Calculated properties

| Formula | Symmetry | Functional | Result |
|---|---|---|---|
| MgSnN2 | Pna21 | a thermal average over PBEsol's bands (fitted to HSE06's) | m*_cond (electrons, HSE06 bands) 0.212 m_0 |
| LiW₂O₄IBr₄ | P1̄, triclinic | r2SCAN+rVV10 | cell volume per atom 22.8 Å^3/atom |
| Ti₂SeS | P6̄m2, hexagonal | r²SCAN | bulk modulus 136 GPa |
| Lu₂Cu₄O₅ | P2₁/m, monoclinic | r²SCAN | cell volume per atom 13.7 Å^3/atom |